Computed values

monoclinic Ga2Al2N3P in Cm, uniaxial [001] strain of +2%, laterally clamped / DFT (r2SCAN) / average DOS within approximately ±0.2 eV of the Fermi level 0.024 states/eV per atom / ΔE vs. the undeformed cell 3.903 meV per atom / longitudinal stress in uniaxial tension (+) or compression (−) 4.884 GPa
W2Pt3 in P3m1, at 12 GPa / DFT (PBEsol) / average DOS within approximately ±0.2 eV of the Fermi level 0.761 states/eV per atom
VTa2Si2 in P4/mbm / r²SCAN-L / average DOS within approximately ±0.2 eV of the Fermi level 0.675 states/eV per atom
La2CoNiCu2Si4 in P4mm, +3% biaxial strain in the (110) plane / DFT-LDA (remark: doubtful) / average DOS within approximately ±0.2 eV of the Fermi level 0.556 states/eV per atom
tetragonal ZrPtGe2 (zirconium platinum germanide) in P4/nmm / hybrid DFT (HSE06) / average DOS within approximately ±0.2 eV of the Fermi level 0.383 states/eV per atom
monoclinic SrCaPd2Al4Si2 in C2, (100) in-plane biaxial strain of -1.2% / HSE03+SOC / average DOS within approximately ±0.2 eV of the Fermi level 0.238 states/eV per atom
rhombohedral intermetallic W2CrMn3 in R-3m / TM / average DOS within approximately ±0.2 eV of the Fermi level 1.191 states/eV per atom / spin polarisation of the electronic states near the Fermi level -5.15 % / largest atomic spin magnetic moment 0.466 μB
orthorhombic intermetallic Au3Ag in Pmm2 / PBEsol+SOC (remark: doubtful) / average DOS within approximately ±0.2 eV of the Fermi level 0.333 states/eV per atom
trigonal intermetallic Mn2Fe3Al4 in P-3m1, under an applied pressure of 12 GPa / PBEsol+SOC / average DOS within approximately ±0.2 eV of the Fermi level 0.839 states/eV per atom / largest atomic spin magnetic moment 1.527 μB / maximum absolute local orbital moment 0.039 μB
cubic Ca6Tl2O (calcium thallium oxide) in Fm-3m / HISS / average DOS within approximately ±0.2 eV of the Fermi level 0.860 states/eV per atom / C11 7.69 GPa / C12 48.89 GPa / C44 36.85 GPa
tetragonal intermetallic LiPtPd2 in P4/mmm, cell parameters taken from MgPtPd2 / MS-PBEl / average DOS within approximately ±0.2 eV of the Fermi level 0.811 states/eV per atom / ⟨vF⟩ 3.756 10⁵ m/s
hexagonal intermetallic NbMo2Ru3 in P-6m2 / TASK / average DOS within approximately ±0.2 eV of the Fermi level 0.898 states/eV per atom
hexagonal intermetallic V3Co in P6_3/mmc / DFT (PBEsol) / average DOS within approximately ±0.2 eV of the Fermi level 1.370 states/eV per atom
monoclinic Ca2Co2N3 (calcium cobalt nitride) in C2/m / MVS / average DOS within approximately ±0.2 eV of the Fermi level 0.477 states/eV per atom / spin polarisation of the electronic states near the Fermi level 4.30 % / largest atomic spin magnetic moment 1.869 μB
monoclinic Nb2Se3 (niobium selenide) in P2_1/m, (100) in-plane biaxial strain of +1.2% / DFT (PBEsol) / average DOS within approximately ±0.2 eV of the Fermi level 0.479 states/eV per atom / ΔE vs. the undeformed cell 2.612 meV per atom / mean in-plane stress (negative in compression) 1.883 GPa
fcc Ir in Fm-3m, +4.5% shear strain between [110] and [001] / DFT (r2SCAN) / average DOS within approximately ±0.2 eV of the Fermi level 0.908 states/eV per atom / ⟨vF⟩ 7.882 10⁵ m/s / ΔE vs. the undeformed cell 25.09 meV per atom / shear stress component 12.54 GPa
Ta2GaCl6 in C2/m / r²SCAN+rVV10 / average DOS within approximately ±0.2 eV of the Fermi level 0.090 states/eV per atom
TaW5Mo in Fmm2, -1.5% biaxial strain in the (001) plane / GAM / average DOS within approximately ±0.2 eV of the Fermi level 0.395 states/eV per atom
orthorhombic intermetallic TaCoNi2 in Amm2, (001) in-plane biaxial strain of -1.5% / WC / average DOS within approximately ±0.2 eV of the Fermi level 0.385 states/eV per atom
tetragonal intermetallic Ti4IrCo in P4/mmm / AM05+SOC / average DOS within approximately ±0.2 eV of the Fermi level 0.657 states/eV per atom
DyLuNi2Ga4 in Amm2 / HSE12 (remark: not the ground state) / average DOS within approximately ±0.2 eV of the Fermi level 0.293 states/eV per atom / spin polarisation of the electronic states near the Fermi level -15.04 % / largest atomic spin magnetic moment 5.082 μB
WO2 in Fm-3m / vdW-DF2 / average DOS within approximately ±0.2 eV of the Fermi level 1.814 states/eV per atom / ⟨vF⟩ 1.648 10⁵ m/s / GH 62.93 GPa / aggregate Young's modulus Y (VRH) 174.7 GPa / C11 323.7 GPa / C12 228.7 GPa
tetragonal intermetallic Ti2Nb2AgCu5 in P4mm / r²SCAN+rVV10 / average DOS within approximately ±0.2 eV of the Fermi level 0.627 states/eV per atom / spin polarisation of the electronic states near the Fermi level 2.77 % / largest atomic spin magnetic moment 0.340 μB
monoclinic intermetallic Co2FeNi6 in C2/m / BLYP / average DOS within approximately ±0.2 eV of the Fermi level 1.079 states/eV per atom / spin polarisation of the electronic states near the Fermi level -70.77 % / largest atomic spin magnetic moment 2.639 μB
CrZrNbN3 in I4mm / hybrid DFT (HSE06) / average DOS within approximately ±0.2 eV of the Fermi level 0.261 states/eV per atom / spin polarisation of the electronic states near the Fermi level -4.35 % / largest atomic spin magnetic moment 2.852 μB
α-wolfram / hybrid DFT (HSE06) / average DOS within approximately ±0.2 eV of the Fermi level 0.284 states/eV per atom / ⟨vF⟩ 10.27 10⁵ m/s
tetragonal intermetallic Sc3Au2In in P4/mmm / WC / average DOS within approximately ±0.2 eV of the Fermi level 0.776 states/eV per atom
MgPt4Ag in F-43m / HISS (remark: doubtful) / average DOS within approximately ±0.2 eV of the Fermi level 0.341 states/eV per atom
tetragonal Ba2CaN2 (barium calcium nitride) in I4/mmm / optB88-vdW / average DOS within approximately ±0.2 eV of the Fermi level 0.921 states/eV per atom
Bi2Te3-type indium sesquitelluride in R-3m / r²SCAN+D4 / average DOS within approximately ±0.2 eV of the Fermi level 0.225 states/eV per atom
tetragonal intermetallic CoPd2Zn in P4mm / DFT (r2SCAN) / average DOS within approximately ±0.2 eV of the Fermi level 0.510 states/eV per atom / ⟨vF⟩ 4.465 10⁵ m/s / spin polarisation of the electronic states near the Fermi level -27.15 % / largest atomic spin magnetic moment 1.940 μB / orbital contribution to the magnetic moment of the most magnetic element 0.094 μB
tetragonal Al4TaC5 (aluminum tantalum carbide) in I4/m / DFT (PBEsol) / average DOS within approximately ±0.2 eV of the Fermi level 0.487 states/eV per atom